DFT results

compound; space group; case; theory; remark; result
K4ZnSb2; R-3m; (10-10) surface, 8.6 Å thick film; DFT (r2SCAN); -; electron affinity (EA) 1.61 eV
Ti4RuFe3; P4/mmm; (110) surface, 8.4 Å thick film; DFT (r2SCAN); -; electron work function 4.61 eV
CoTeI; P21/m; -; TASK; doubtful; me* 0.56 m₀
BaLa8Ir4; C2/m; (110) surface, 4.1 Å film; DFT (r2SCAN); -; electron work function 2.57 eV
BaAcO2I; I4mm; -; DD-RSH-CAM; -; calculated band gap 5.48 eV
Zn2Ag3; C2/m; -; r²SCAN+SOC; -; DOS within ~0.4 eV of EF 0.243 states/eV per atom
ordered Hf0.75Zr0.25CoNiIn; P-43m; -; r²SCAN+rVV10; -; calculated band gap 0.00 eV
CaRu2P2; I4/mmm; neutral C interstitial, 25-atom cell; SOGGA; -; DOS within ~0.4 eV of EF 0.349 states/eV per atom
Ti4MnIr; P4/mmm; -; r²SCAN+rVV10; -; "DOS within ~0.4 eV of EF 1.005 states/eV per atom; degree of spin polarisation around EF -24.29 %; largest single-site spin moment (m_max) 1.503 μB"
ZrTi2SnS8; P2/m; Nb_{Sn} defect, site fraction 1/4; r²SCAN+D3(BJ)+SOC; doubtful: it includes the strain energy of another functional's geometry; substitution energy E_sub -2.21 eV
AgAs2; P21/c; Cu_{Ag} defect, site fraction 1/8; hybrid DFT (HSE06); -; "calculated largest spacing between adjacent energy levels near the Fermi level 0.975 eV; calculated occupied-unoccupied gap 0.975 eV"
AuAl; P4/nmm; (001) surface, 15.8 Å thick film; PET-MAD-S 1.6 (machine-learned potential); -; surface energy σ 0.71 J m-2
Zr8CN2; C2/m; (001) surface, 9.7 Å thick film; DFT (PBEsol); -; surface energy σ 1.67 J m-2
VRh2Ga; I4/mmm; (100) surface, 7.8 Å film; HISS; -; net magnetization 0.45 Bohr magnetons per atom
ordered Mg0.25Cd0.25Hg0.5Se; P3m1; neutral Li_{i} defect, 32-atom host supercell; DFT (r2SCAN); -; maximum host-atom displacement 0.171 Å
Ta2Sn4Pt2PSe15; P3m1; two widely spaced dopants; hybrid DFT (HSE06); doubtful: it includes the strain energy of another functional's geometry; defect–defect interaction energy (negative if attractive) 0.263 eV
CuMnBiSe3; P21/m; (010) surface, 7.9 Å thick film; DFT (PBEsol); not the ground state; electron affinity (EA) 4.62 eV
Sc2N; -; thin (001)-oriented layer, thickness ~7 Å, Al replacing the outermost Sc atoms; hybrid DFT (HSE06); -; calculated band gap 0.00 eV
CuCd2GaTe2S2; C2; -; PET-OMat-S (machine-learned potential); -; V/N 26.9 Å3/atom
LaCrOSe2; C2/m; (010) surface, 7.7 Å film; hybrid DFT (HSE06); -; largest single-site spin moment (m_max) 3.532 μB
CaNbSi2O7; C2; neutral O interstitial, 33-atom cell, from the pure elements; MACE-MPA-0 (machine-learned potential); -; energy of formation -2.66 eV
U2N2Te; I4/mmm; (101) surface, 11.0 Å thick film; DFT (r2SCAN); doubtful: it includes the strain energy of another functional's geometry; surface energy σ 1.09 J m-2
Fe8Al7Pt; Fd-3m; far pair; PBEsol+DMFT; -; "maximum dynamically screened moment of a d shell in the paramagnetic state 0.878 μB; largest instantaneous d-shell magnetic moment 1.826 μB"
ordered Mg0.5Cd0.5S0.25Te0.75; P1; Bi_{Te} defect (next to 3 Cd and 1 Mg), site fraction 1/12; DFT (PBEsol); doubtful; "total spin magnetic moment of the cell 0.498 μB; largest single-site spin moment (m_max) 0.118 μB"